Calculated properties

Within r2SCAN with HSE06 band edges, a Zn interstitial (Zn_i) in Al2MgO4 spinel (space group Fd-3m, #227) (remark: a lower state may be missing) is found to have a zero-phonon energy for hole capture at a centre of charge 0 of 6.08 eV, a relaxation energy for hole capture in charge state 0 of 2.04 eV, an average phonon energy ⟨ħω⟩ for hole trapping at a defect of charge 0 of 58 meV, a classical barrier for nonradiative hole capture in charge state 0 of 1.99 eV and an emission FWHM at 300 K for hole capture in charge state 0 of 0.90 eV.
Within r2SCAN+rVV10 with HSE06 band edges + a polaron self-interaction correction, a F interstitial (F_i) in cubic CdMg3Te4 (space group P-43m, #215) (alloy with an ordered atomic arrangement) (remark: a lower state may be missing; a charge may not be stable) is found to have an E_ZPL (electron capture, initial charge 0) of 2.25 eV, a relaxation energy for electron capture in charge state 0 of 0.34 eV, a mean energy of the phonons coupled to electron capture by a center of charge 0 of 25 meV, a lower bound on the HR factor for electron capture at charge 0 of 13.5, a classical electron capture barrier for charge state 0 of 2.66 eV and an emission linewidth at 300 K for electron capture by the 0 charge state of 0.33 eV.
Within DD-RSH-CAM, substitutional Ru on the Ge site (Ru_Ge) in tetragonal GeO2 is found to have an E_ZPL (electron capture, initial charge +1) of 3.48 eV, a relaxation energy for electron capture in charge state +1 of 0.80 eV, a mean energy of the phonons coupled to electron capture by a center of charge +1 of 87 meV, a lower bound on the HR factor for electron capture at charge +1 of 9.1, a classical electron capture barrier for charge state +1 of 2.27 eV and an emission maximum assuming radiative electron capture by a center of charge +1 of 2.69 eV.